Calculated properties

Hf2TiPd2Al5 (P4/mbm); r2SCAN meta-GGA; imaginary part of the interband dielectric function at 0.5 eV: 75; imaginary part of the interband dielectric function at 0.75 eV: 47; imaginary part of the interband dielectric function at 1 eV: 33; imaginary part of the interband dielectric function at 1.25 eV: 31; imaginary part of the interband dielectric function at 1.5 eV: 32; imaginary part of the interband dielectric function at 2 eV: 21
triclinic C12H38B4N2O6 (#2); r2SCAN+rVV10; formation energy relative to the convex hull: 326 meV atom⁻¹; atomization energy per atom: 4.08 eV atom⁻¹; crystallographic density D_x: 1.19 g/cm³
monoclinic Fe7Co (#12); r2SCAN meta-GGA; resistivity–mean free path product along the worst axis: 10.6 ×10⁻¹⁶ Ω m²; spin polarization P of the electric current: 59 %
monoclinic AgCu2TeS (#11); r2SCAN meta-GGA; imaginary part of the interband dielectric function at 0.5 eV: 42; imaginary part of the interband dielectric function at 0.75 eV: 21; imaginary part of the interband dielectric function at 1 eV: 12; imaginary part of the interband dielectric function at 1.25 eV: 7.7; imaginary part of the interband dielectric function at 1.5 eV: 4.0; imaginary part of the interband dielectric function at 2 eV: 1.3
tetragonal MgIn12Bi3 (#123); r2SCAN meta-GGA; ratio of absorption cross-section to particle volume for a small sphere suspended in water at wavelengths of 400 to 700 nm: 6.4 μm²/μm³; ratio of absorption cross-section to particle volume for a small sphere suspended in water at wavelengths of 700 to 1350 nm: 1.3 μm²/μm³
VCoGa (P63/mmc); r2SCAN meta-GGA; net magnetic moment μ: 0.00 Bohr magnetons per atom
monoclinic AgIrF5 (#15); r2SCAN meta-GGA; formation energy relative to the convex hull: 14 meV atom⁻¹; atomization energy per atom: 3.60 eV atom⁻¹; crystallographic density D_x: 6.35 g/cm³; spin-orbit-corrected formation energy per atom: -1.563 eV atom⁻¹
hexagonal WMoRh6 (#187); r2SCAN meta-GGA; V_zz(W): -6.14 ×10²¹ V/m²; (V_xx − V_yy)/V_zz at the W site: 0.00; V_zz(Mo): -2.55 ×10²¹ V/m²; (V_xx − V_yy)/V_zz at the Mo site: 0.00; magnitude of C_Q(Mo): 1.36 MHz; highest nuclear quadrupole resonance frequency of molybdenum: 0.407 MHz
Rb5TcO4F2 (Amm2); HSE06 hybrid DFT; calculated lowest direct bandgap: 2.41 eV
Li3Mg2MoO6 (C2/m); r2SCAN+U; density of states effective mass for electrons: 9.4 m₀; conduction band effective density of states N_c at 300 K: 7.3e+20 cm⁻³; energy difference from the first conduction band to the next with the same spin: 0.14 eV; m_h*: 13 m₀; valence band DOS mass: 17 m₀; N_V (300 K): 1.7e+21 cm⁻³
tetragonal BaMg2InGa (#107); r2SCAN meta-GGA; unscreened free-electron (Drude) plasma energy: 4.58 eV; smallest principal value of unscreened ħω_p: 4.19 eV; lowest plasmon energy: 10.58 eV; plasmonic FOM (−Re ε/Im ε) at 633 nm: 0.30; solar energy absorption of an opaque layer: 43 %; visible transmittance T_vis at a film thickness of 10 nm: 29 %
La3BiPN (P21/m); HSE06 hybrid DFT; calculated E_g (with SOC): 0.00 eV
cubic V3Ga2N (#213); r2SCAN meta-GGA; real permittivity ε′ at 633 nm: 2.2; imaginary part of the dielectric function at 633 nm: 20
cubic Sr6SnO8 (#225); r2SCAN meta-GGA; compression modulus: 92 GPa
cubic Y2Ru2O7 (#227); HSE06 hybrid DFT; calculated lowest direct bandgap: 1.79 eV
triclinic CsMn2PdBr8 (#2); r2SCAN+U+rVV10; n(Cs 5p) per atom summed over filled states: 6.0; normalized first moment of the occupied Cs 5p projected density of states about the VBM: -6.79 eV; n(Mn 3d) per atom summed over filled states: 5.2; normalized first moment of the occupied Mn 3d projected density of states about the VBM: -3.38 eV; n(Pd 4d) per atom summed over filled states: 8.7; normalized first moment of the occupied Pd 4d projected density of states about the VBM: -3.11 eV